At the SOGGA level, LaNiSnSi(0 0 1) surface (Cmcm) (8.6 Å film) shows a work function of 3.86 eV. At the PBEsol level, MgIn3Sn2(0 1 0) surface (Cmmm) (21.4 Å film) shows a work function of 4.15 eV. According to HSE06, CrGeO4(1 1 0) surface (I41md) (6.6 Å film) (remark: doubtful: the run may have ended in a false, metastable or unconverged electronic or spin state) has a work function of 7.76 eV. At the PBEsol level, Ca2AgIn(1 0 0) surface (Pmma) (10.5 Å film) shows a work function of 3.14 eV. At the r2SCAN+SOC level, Ta4VMo(1 0 1) surface (P4/mmm) (12.1 Å film) shows a work function of 3.78 eV. According to HSEsol, the (10-11) surface of Pt2CuIn4 (R-3m) (3.7 Å film) has a work function of 4.03 eV. At the HSEsol level, SnHgS2(0 1 0) surface (P-1) (10.4 Å film) shows a work function of 5.30 eV. At the PBEsol level, Eu(10-11) surface (P63/mmc) (11.6 Å film) shows a work function of 2.76 eV. As measured, Eu (bcc, Im-3m) has a work function of 2.5 eV. According to r2SCAN+D3(BJ), the (010) surface of Ti3VC2N2 (C2/m) (4.5 Å film) has a work function of 3.72 eV. At the PBEsol level, Pt2PdCu3(1 1 0) surface (P4/mmm) (7.7 Å film) shows a work function of 5.30 eV. According to HSEsol, the (100) surface of BaScSi (P4/nmm) (7.2 Å film) has a work function of 2.85 eV. At the HSE06 level, Au2Cu3In(10-10) surface (P-62m) (12.7 Å film) shows a work function of 4.70 eV. At the LDA level, a neutral Se vacancy (next to 1 Hf and 2 Zr) in a sheet of Hf2ZrS4Se2 (27-atom cell) shows a work function of 5.25 eV. According to HSE12s, the (110) surface of B2 VRu (Pm-3m) (8.4 Å film) has a work function of 4.71 eV. At the HISS level, Nb2WCrC2(1 1 0) surface (P4mm) (4.4 Å film) shows a work function of 4.19 eV. At the HSE06 level, LiScAuAl(1 1 0) surface (F-43m) (9.0 Å film) shows a work function of 3.08 eV. According to HISS, the (0001) surface of TiIr3 (P63/mmc) (8.8 Å film) has a work function of 4.69 eV. According to r2SCAN+SOC, Ta2AlC MAX phase(10-10) surface (5.3 Å film) has a work function of 4.36 eV. According to r²SCAN, Fe4Ni5(0 1 0) surface (Immm) (13.2 Å film) (remark: doubtful: a label or description may not fit the structure that was computed) has a work function of 4.14 eV. According to SG4, As substituting for S in a sheet of HfZr2S3Se3 (1 in 12) has a work function of 5.80 eV. According to r2SCAN-L, AgAl(1 0 0) surface (C2/m) (12.2 Å film) has a work function of 4.34 eV. At the HSE12s level, the (001) surface of MgV5Ru6 (Immm) (18.9 Å film) shows a work function of 4.91 eV. At the r²SCAN level, U2Ni2Sn(1 0 0) surface (P4/mbm) (6.7 Å film) (remark: doubtful: this method may have relaxed the cell to another structure than the given one) shows a work function of 3.01 eV. According to HSE06, BaCuO2(10-10) surface (P3121) (11.4 Å film) has a work function of 3.87 eV.